Q: What does SCAN give for MgPb2Zn3Te6 [Pmm2]?
A: The theoretical E_g^dir is 1.022 eV.

Q: What does MS1 give for Cs₂Te₅ [C2/m]?
A: The V/N is 44.6 Å³/atom.

Task: estimate the GGA-PBEsol result for ordered Cd₀.₇₅Zn₀.₂₅Se [C2/m].
Answer: electronic density of states near the Fermi level (within about 0.2 eV) 0.138 states/eV per atom

Task: estimate the GGA-PBEsol result for WTiO₄ [Pnna].
Answer: E_f -2.35 eV per atom

Q: What does HSEsol give for C₁₀H₆Se₂ [P-1]?
A: The theoretical E_g^dir is 3.155 eV.

Q: What does HSE give for AgCuInGaSe₄ [I-4]?
A: The V/N is 25.0 Å³/atom.

Task: estimate the DD-r2SCANH result for CaLa₂PbO₆ [R-3] (keeping the CaLa₂GeO₆ lattice).
Answer: theoretical band gap 6.16 eV

Task: estimate the r²SCAN result for Sc₂FeGa₄Sn₂ [I4/mmm].
Answer: E_f -0.39 eV per atom

Task: estimate the r2SCAN+D3(BJ) result for silver trifluoride [C2/m].
Answer: V/N 14.3 Å³/atom

Q: What does r²SCAN give for MnFe₃Te₄ [P-42m]?
A: The magnetic moment is 0.12 μB/atom.

Q: What does r²SCAN give for Hf₆CoGa₂ [P-62m] (P = 12 GPa)?
A: The lattice parameter a is 7.518 Å, the lattice parameter c is 3.218 Å, the D_calc is 13.38 g/cc, the ⟨d_NN⟩ is 2.662 Å, the minimum first-shell distance around Co is 2.488 Å and the longest Co–neighbour distance in the first coordination sphere is 2.488 Å.

Task: estimate the HSE06+D3(BJ) result for GaAlSe₃ [Cmc2₁] (uniaxial strain ε = +1% along [001]).
Answer: theoretical band gap 1.74 eV

Task: estimate the HSE result for Pd₄Ag₅ [Immm].
Answer: theoretical band gap 0.00 eV

Q: What does WC give for Fe₂PtNi₅ [Cmmm] (+1.5% biaxial strain parallel to (001))?
A: The theoretical band gap is 0.00 eV.

Task: estimate the r2SCAN+rVV10 result for InAl₃BSb₅ [R3m] (remark: doubtful: it includes the strain energy of another functional's geometry).
Answer: E_f 0.03 eV per atom

Task: estimate the OFR2 result for Pd2NiSi2 [P3m1] (remark: doubtful: it includes the strain energy of another functional's geometry).
Answer: E_f -0.11 eV per atom

Task: estimate the r²SCAN result for Ba₂SrIn₃Si₃H₃ [R3].
Answer: optical absorption threshold at 10 per micron 1.405 eV, 589 nm reflectivity 43.79 %, n(589 nm) 4.543, 589 nm extinction coefficient 1.267, n(193 nm) 0.918 and 193 nm extinction coefficient 1.784

Q: What does SOGGA give for Ag₄In₃ [I4/mmm] (P = 10 GPa)?
A: The V/N is 17.4 Å³/atom.

Task: estimate the r2SCAN+rVV10 result for SiH₂F₂ [C2/c].
Answer: theoretical band gap 6.95 eV

Task: estimate the TASK result for cubic perovskite strontium metasilicate ((001) biaxial strain, ε_∥ = -1.5%, ε_⊥ = 0) (remark: doubtful).
Answer: reciprocal of the direction-averaged inverse hole effective mass 0.887 m_e

Task: estimate the r²SCAN result for Ru3Te2 [R32].
Answer: D_calc 9.456 g/cc, ⟨d_NN⟩ 2.596 Å, lattice parameter a 6.640 Å, lattice parameter c 7.705 Å and average distance from the Ru site to its 8 nearest neighbors 2.716 Å

Q: What does optPBE-vdW give for TiAl₅TaRe₂ [Cm] (keeping the TiAl₅TaMn₂ lattice)?
A: The theoretical band gap is 0.00 eV.

Q: What does MACE-MPA-0 (machine-learned potential) give for Au4Ag4Ge [I4/mmm]?
A: The V/N is 18.0 Å³/atom.

Task: estimate the PET-MAD-S 1.6 (machine-learned potential) result for ordered Hf₂.₅Zr₀.₅Se₄ [P1] (uniaxial [001] strain of +1%, laterally clamped).
Answer: strain energy 1.287 meV atom⁻¹ and stress along the uniaxial loading direction (positive for tension) 1.767 GPa